Calculated properties

Within GGA-PBEsol, tetragonal CuBe₃ (space group I4/mmm) is found to have an Allen–Dynes logarithmic average frequency of 32.6 meV, a clean-limit London penetration depth of 29 nm, an intrinsic coherence length ξ_0 of 3732 nm and a λ⟨ω²⟩ of 756 meV².
trigonal Li₇B₂ (space group P3̄m1) was studied in GGA-PBEsol, where its Allen–Dynes logarithmic average frequency equals 26.9 meV, its clean-limit London penetration depth equals 44 nm, its intrinsic coherence length ξ_0 equals 1520 nm, its superconducting gap anisotropy on the Fermi surface equals 590 % and its λ⟨ω²⟩ equals 749 meV².
cubic PtCuBe₂ (space group Fm3̄m) was studied in GGA-PBEsol, where its Allen–Dynes logarithmic average frequency equals 16.4 meV, its clean-limit London penetration depth equals 28 nm, its intrinsic coherence length ξ_0 equals 852 nm, its superconducting gap anisotropy on the Fermi surface equals 31 % and its λ⟨ω²⟩ equals 415 meV².
Within GGA-PBEsol, Hf2Nb5Pt (space group P4/mmm) is found to have an Allen–Dynes logarithmic average frequency of 14.6 meV, a clean-limit London penetration depth of 48 nm, an intrinsic coherence length ξ_0 of 54 nm, a superconducting gap anisotropy on the Fermi surface of 51 % and a λ⟨ω²⟩ of 243 meV².